Calculations on VAu2 (space group P6/mmm, No. 191) (in the unit cell of NbAu2) with OFR2 (remark: doubtful: a missing or small moment may come from starting with too little spin, or none) yield a net magnetic moment μ of 0.00 μB/atom.
With hybrid DFT (HSE06), we obtain for Ba3FeSn2O9 (space group P-3m1, No. 164) (under an applied pressure of 2.5 GPa) a net magnetic moment μ of 0.27 μB/atom.
Calculations on MnRhCoSi (space group F-43m, No. 216) (-3% (001) biaxial strain, out-of-plane dimension fixed) with DFT (r2SCAN) yield a net magnetic moment μ of 1.25 μB/atom.
Calculations on Pt3Co3Ni4 (space group P3m1) with DFT-PBEsol yield a net magnetic moment μ of 0.85 μB/atom.
With optB86b-vdW+SOC, we obtain for TiAuAg (space group I4mm) (on the lattice of ScAuAg) a net magnetic moment μ of 0.16 μB/atom.
Calculations on iron(III) iodide (FeI3) (space group P63/mcm, No. 193) (in the unit cell of RuI3) with rev-vdW-DF2 yield a net magnetic moment μ of 0.25 μB/atom.
With rev-vdW-DF2, we obtain for OsCl2F6 (space group R-3, No. 148) a net magnetic moment μ of 0.22 μB/atom.
Calculations on Fe4PtPd (space group F-43m, No. 216) with DFT-PBEsol yield a net magnetic moment μ of 1.65 μB/atom.